At the DFT-HSE06 level, Sr₄Sb₂O in I4/mmm shows a calculated E_g^dir of 1.87 eV.

According to DFT-r2SCAN, KSi₂N₃ in Cmc2₁ has an atomic volume of 11.2 Å³ per atom.

At the DFT-r2SCAN level, LaMg2H7 in P41212 shows an atomic volume of 9.6 Å³ per atom.

At the r2SCAN+rVV10 level, SnP₂S₆ in R3 shows a formation energy per atom of -0.37 eV per atom.

According to DFT-HSE06, CuGa₃P₂Se₂ in P-4m2 has a calculated energy gap of 1.57 eV.

At the r2SCAN+DMFT at 600 K, paramagnetic level, Ni₂ScSbO₆ in R3 shows an instantaneous local moment from dynamical mean-field theory of 1.918 μB, a DMFT persistent local moment of 1.88 μB and a DMFT gap in the paramagnetic phase of 4.0 eV.

At the DFT-r2SCAN level, Rb₂GeTeO₆ in Imma shows a formation energy per atom of -1.46 eV per atom.

According to the RPA on formation and cohesion (on r2SCAN's orbitals), ZrNb₃In₂C₂ in P3m1 has a cohesive energy E_coh from ACFDT-RPA of 6.35 eV per atom.